Calculated properties

Within PBEsol, zinc on the carbon site in β-SiC (q = +4, Zn displaced from the lattice site on relaxation, similar to a vacancy–interstitial complex) (remark: from a small supercell, whose images affect the defect strongly) is found to have a d(Zn–C) for the 3 closest C neighboring Zn or its starting site of 2.14 Å, a Zn–C bond-stretching force constant k (3 closest C among the neighbours of Zn and of its original site) of 3.8 eV/Å², a d(Zn–Si) for the 3 closest Si neighboring Zn or its starting site of 2.27 Å, a Zn–Si bond-stretching force constant k (3 closest Si among the neighbours of Zn and of its original site) of 8.2 eV/Å², a 4th shortest Zn···Si contact distance among Si atoms adjacent to Zn or to its initial position of 3.39 Å and a Zn–Si bond-stretching force constant (4th closest Si atom among the neighbours of Zn and of its original site) of -0.1 eV/Å².
Within HSE06, the zinc interstitial in cubic diamond (C) (charge state -1, 1 unpaired electron) (remark: from a small supercell, whose images affect the defect strongly) is found to have a d(Zn–C) for the 4th nearest C atom of 1.78 Å, a spring constant along the line from zinc to the 4th closest carbon atom of 23.2 eV/Å², a d(Zn–C) for the 5th nearest C atom of 1.89 Å and a spring constant along the line from zinc to the 5th closest carbon atom of 12.2 eV/Å².